## gas-phase dissociative ionization e⁻ + ZrF4(NCMe) → ZrF3(NCMe)⁺ + F + 2 e⁻, NCMe: acetonitrile
PBE0-D3(BJ)//ωB97X-D3(BJ) results
remark: not checked against measurements
thermochemical threshold E$_{th}$(0 K): 12.10 eV